First-principles data

the reaction CH3C(C)C(C)CH2* → CH2C(C)C(C)CH2* + H* on Ru(0001)
functional: rev-vdW-DF2
remark: this method missed its lab check
activation energy from the adsorbed reactant: 0.90 eV

cleavage of adsorbed OH into coadsorbed H and O on an Rh(111) surface with a preexisting O coverage of 7.9 nm⁻², surface cell area 1.01 nm²
functional: r²SCAN+rVV10//rev-vdW-DF2
remark: the same calculation in rev-vdW-DF2 missed its lab check on clean surfaces' barriers; the layer rearranges into a higher form than its reference, and a lower one may exist; the search may have missed a lower arrangement of the layer; the slab's lower magnetic state isn't used
activation energy from the adsorbed reactant: 1.52 eV
reverse activation barrier from the separately adsorbed products: 1.22 eV
change in apparent activation energy relative to the clean surface, both measured from the gas phase: 1.19 eV

O-transfer step from adsorbed CFO to the Mo(110) surface, CFO* → CF* + O*
functional: RPBE//rev-vdW-DF2
activation energy from the adsorbed reactant: 0.35 eV

reaction Co(Me-amd)2* → Co(CH3NC(CH3)NCH2)(Me-amd)* + H* on Co(0001), Me-amd: N,N'-dimethylacetamidinate
functional: optB88-vdW//rev-vdW-DF2
remark: the same calculation in rev-vdW-DF2 missed its lab check
activation energy from the adsorbed reactant: 0.78 eV
saddle-point energy with respect to the gaseous reactant: -2.63 eV

reaction Ir(cyclo[CCH2CH2CHCHCH2CH2CH])(Cp)* → Ir(Cp)* + cyclo[CCH2CH2CHCHCH2CH2CH]* on Ir(211)
functional: r²SCAN+rVV10//rev-vdW-DF2
remark: the same calculation in rev-vdW-DF2 missed its lab check; the barrier may be far too high, as the path may not begin at the reactant's lowest pose
activation energy from the adsorbed reactant: 0.99 eV

the reaction Mo(OH)* → Mo* + OH* on Mo/N-terminated β-Mo2N(001)
functional: r²SCAN+rVV10//rev-vdW-DF2
remark: the same calculation in rev-vdW-DF2 missed its lab check
activation energy from the adsorbed reactant: 0.93 eV

Si(CH3)2(CHCH2)* → Si(CH3)(CHCH2)* + CH3* on Al-terminated θ-CuAl2(001)
functional: rev-vdW-DF2
remark: this method missed its lab check
activation energy from the adsorbed reactant: 1.03 eV

the reaction SiH2Cl2* → SiH2Cl* + Cl* on Si-terminated C54-TiSi2(111) precovered with 3.7 N(CH3)2 per nm², 1.36 nm² cell
functional: r²SCAN+rVV10//rev-vdW-DF2
remark: the same calculation in rev-vdW-DF2 missed its lab check on clean surfaces' barriers; an adsorbed state may be short-lived; it may split as it lands; the layer rearranges into a higher form than its reference, and a lower one may exist
activation energy from the adsorbed reactant: 1.11 eV

cleavage of fluorine from surface-bound SiF3CH3, with SiF2CH3 and F both staying adsorbed, on tetragonal MoSi2(112) terminated by silicon
functional: rev-vdW-DF2
remark: this method missed its lab check
activation energy from the adsorbed reactant: 1.00 eV
saddle-point energy with respect to the gaseous reactant: 0.69 eV